[r²SCAN+rVV10//rev-vdW-DF2] the reaction C6H6* → cyclo[CCHCHCHCHCH]* + H* on N/Ti-terminated TiN(100) (remark: not checked against measurements): reaction energy (each species adsorbed separately) = 0.93 eV
[transition-state theory on rev-vdW-DF2//r²SCAN+rVV10] F-terminated Si(100)-(2×1) (one F per dimer atom), etch step (*Si)2(*SiF)Si• + CH2F2(g) → (*Si)2(*SiF)SiF + CH2F(g) (the dangling bond taking F from CH2F2), simulation cell of 1.18 nm² (remark: r2SCAN+rVV10 missed its lab check on barriers; semilocal DFT tends to lower or remove radicals' barriers): log10 of the rate of crossing the barrier in s⁻¹ (from the gas at 1 Torr, per free site, 25 °C) = -2.9, log10 of the rate of crossing the barrier in s⁻¹ (from the gas at 1 Torr, per free site, 250 °C) = -0.4, log10 of the rate of crossing the barrier in s⁻¹ (from the gas at 1 Torr, per free site, 600 °C) = 1.1, log10 of the rate constant of crossing the barrier in s⁻¹ (from the adsorbed state, 25 °C) = 2.1, log10 of the rate constant of crossing the barrier in s⁻¹ (from the adsorbed state, 250 °C) = 6.8, log10 of the rate constant of crossing the barrier in s⁻¹ (from the adsorbed state, 600 °C) = 9.4
[B2GP-PLYP-D3(BJ)//ωB97X-D3(BJ)] gas-phase dissociation Ti(MeCp)Cl3 → Ti(MeCp)Cl2 + Cl (remark: not checked against measurements): bond dissociation energy at 0 K = 3.89 eV
[PBE0-D3(BJ)//ωB97X-D3(BJ)] gas-phase ion-pair formation e⁻ + ZnMe(SiMe3) → Zn(SiMe3)⁺ + CH3⁻ + e⁻ (remark: not checked against measurements): thermochemical threshold energy at 0 K = 8.86 eV
[ωB97M-V//PBE0-D3(BJ)] gas-phase reaction SeH(iPr) → SeH2 + propene (remark: not checked against measurements): reaction enthalpy at 298 K = 80.7 kJ/mol, Gibbs energy of reaction at 298 K and 1 bar = 36 kJ/mol, Gibbs energy of reaction at 500 K and 1 bar = 5 kJ/mol, Gibbs energy of reaction at 700 K and 1 bar = -25 kJ/mol
[r2SCAN] magnesium at the Σ3 (111)[11̄0] symmetric tilt grain boundary in fcc aluminum, solute concentration at the boundary of 1 atom/0.83 nm² (remark: this method missed its lab check): segregation energy from a substitutional site in bulk Al (negative if bound) (most stable site) = -0.03 eV
[r²SCAN+rVV10] a free-standing (100) film of 6 cation layers cut from monoclinic (P21/c) Hf0.5Zr0.5O2, Hf and Zr in alternate planes, with 4 H2O taken up on each face per 27 Å² cell (remark: not checked against measurements; some molecules are loosely bound and turn easily; sensitive to the arrangement of H): change from the bulk in the spacing between cation layers 1 and 2 (counted from the face with the higher vacuum level) = 0.1 %, change from the bulk in the spacing between cation layers 2 and 3 (counted from the face with the higher vacuum level) = 0.0 %, change from the bulk in the spacing between cation layers 3 and 4 (counted from the face with the higher vacuum level) = 0.1 %, change from the bulk in the spacing between cation layers 4 and 5 (counted from the face with the higher vacuum level) = 0.0 %, change from the bulk in the spacing between cation layers 5 and 6 (counted from the face with the higher vacuum level) = 0.1 %
[r2SCAN] amorphous In-Ga-Zn-O (In:Ga:Zn = 1:3:6), Zn atom (bonded to 4 O; 3.31 Å from the defect) at an O vacancy (charge 0; the missing O was bonded to 2 Ga and 2 Zn; nearest metals Ga at 1.4 Å, Ga at 1.6 Å, Zn at 2.1 Å, Zn at 2.5 Å and Zn at 3.3 Å) (remark: not checked against measurements; a learned potential made the glass; with the core hole its sign may differ): initial-state Zn 1s binding-energy shift (relative to its element's mean in the defect-free film) = -0.13 eV, initial-state Zn 1s binding-energy shift (relative to the same atom without the defect) = -0.10 eV
[TASK on r²SCAN geometries] heavily silicon-doped InAs (F-43m, 1.1×10²¹ dopant atoms/cm³ on 6.25% of the indium sites), ordered neutral dopants, r2SCAN+rVV10 lattice parameters of the pristine host, spin-orbit coupling neglected (remark: the same calculation in HSE06 missed its lab check; the sampled k-points may miss some valleys): Fermi level above the valence band edge = 1.901 eV, rise of the absorption edge = 1.385 eV, optical effective mass of the electrons = 0.281 m_e, unscreened plasma energy = 2.34 eV
[PBE0-D3(BJ)] gas-phase reaction CoCp(C2H4)2 → Co(C2H4)2 + Cp: shortest Co-C distance to the leaving ligand in the reactant = 2.058 Å, longest Co-C distance to the leaving ligand in the reactant = 2.092 Å, total Wiberg-Mayer bond order to the leaving ligand = 1.16, Bader charge on the leaving ligand in the reactant = -0.27 e, electronic dissociation energy to unrelaxed fragments = 412 kJ/mol
[rev-vdW-DF2] the reaction AlH2(N(CH3)3)* → AlH2* + N(CH3)3* on Al/Ni-terminated NiAl(110): Al-N distance in the transition state (breaking bond) = 3.65 Å, magnitude of the transition state's imaginary frequency (rigid slab) = 42 cm-1, net Bader charge on the adsorbate in the transition state = 0.53 e, zero-point correction to the forward barrier = -0.07 eV
[B2GP-PLYP-D3(BJ)//ωB97X-D3(BJ)] gas-phase dissociative electron attachment e⁻ + AlH2(NMe2) → AlH(NMe2)⁻ + H (remark: not checked against measurements): thermochemical threshold energy at 0 K = 2.63 eV